{"formula": "α-cristobalite SiO2(101) with 4.9 single silanols per nm²", "case": "reaction O-H* + SiH3Cl → O-SiH3* + HCl (first ligand exchange), 1.63 nm² cell", "xc": "transition-state theory on r2SCAN+rVV10", "remark": "this method missed its lab check on barriers", "log10 of the rate of crossing the barrier in s⁻¹ (from the gas at 1 Torr, per free site, 100 °C)": -5.2, "log10 of the rate of crossing the barrier in s⁻¹ (from the gas at 1 Torr, per free site, 200 °C)": -3.8, "log10 of the rate of crossing the barrier in s⁻¹ (from the gas at 1 Torr, per free site, 300 °C)": -2.9, "log10 of the rate of crossing the barrier in s⁻¹ (from the gas at 1 Torr, per free site, 400 °C)": -2.3, "log10 of the rate constant of crossing the barrier in s⁻¹ (from the adsorbed state, 100 °C)": 1.1, "log10 of the rate constant of crossing the barrier in s⁻¹ (from the adsorbed state, 200 °C)": 3.3}
{"formula": "β-phase Si3N4 (0001) surface functionalized with OH at 6.0 groups/nm² and NH at 6.0 groups/nm²", "case": "etch step (*N)Si(OH)3 + H2O(g) → *NH + Si(OH)4(g) (H2O breaking the last Si-N back bond, with a neighbouring group of the surface as the proton's relay; once the site has reacted with 2 H2O), 1.50 nm² cell", "xc": "transition-state theory on r2SCAN+rVV10", "remark": "this method missed its lab check on barriers; the reference surface relaxed to a lower form; the surface is metastable, as it has a lower form", "log10 of the rate of crossing the barrier in s⁻¹ (from the gas at 1 Torr, per free site, 25 °C)": -17.3, "log10 of the rate of crossing the barrier in s⁻¹ (from the gas at 1 Torr, per free site, 250 °C)": -9.7, "log10 of the rate of crossing the barrier in s⁻¹ (from the gas at 1 Torr, per free site, 600 °C)": -5.6, "log10 of the rate constant of crossing the barrier in s⁻¹ (from the adsorbed state, 25 °C)": -16.9, "log10 of the rate constant of crossing the barrier in s⁻¹ (from the adsorbed state, 250 °C)": -4.8, "log10 of the rate constant of crossing the barrier in s⁻¹ (from the adsorbed state, 600 °C)": 1.6}
{"formula": "Ge(110) terminated with one F per outermost Ge atom", "case": "etch step Cl2(g) → Cl (on its neighbour Ge) + Cl (on the site's own Ge), with the surface's Ge-Ge (the named bond) parted (the first reaction of Cl2 near the Ge-Ge chain bond of (*Ge)(*GeF)GeF2; once the site has reacted with 1 F2), 1.36 nm² cell", "xc": "transition-state theory on ωB97M-V//r2SCAN+rVV10", "remark": "r2SCAN+rVV10 missed its lab check on barriers; another bond may react more easily; this method's largest rise lies between other states", "log10 of the rate of crossing the barrier in s⁻¹ (from the gas at 1 Torr, per free site, 25 °C)": -4.6, "log10 of the rate of crossing the barrier in s⁻¹ (from the gas at 1 Torr, per free site, 250 °C)": -1.7, "log10 of the rate of crossing the barrier in s⁻¹ (from the gas at 1 Torr, per free site, 600 °C)": 0.0, "log10 of the rate constant of crossing the barrier in s⁻¹ (from the adsorbed state, 25 °C)": 0.1, "log10 of the rate constant of crossing the barrier in s⁻¹ (from the adsorbed state, 250 °C)": 5.1, "log10 of the rate constant of crossing the barrier in s⁻¹ (from the adsorbed state, 600 °C)": 7.8}
{"formula": "otherwise H-covered 2×1 surface of diamond(001)", "case": "reaction NH3(g) → NH2* + H* (dissociative adsorption) at the two atoms of one dimer (bare C and bare C), 1.01 nm² cell", "xc": "transition-state theory on rev-vdW-DF2//r2SCAN+rVV10", "remark": "r2SCAN+rVV10 missed its lab check on barriers", "log10 of the rate of crossing the barrier in s⁻¹ (from the gas at 1 Torr, per free site, 700 °C)": 0.6, "log10 of the rate of crossing the barrier in s⁻¹ (from the gas at 1 Torr, per free site, 900 °C)": 1.0, "log10 of the rate of crossing the barrier in s⁻¹ (from the gas at 1 Torr, per free site, 1100 °C)": 1.3}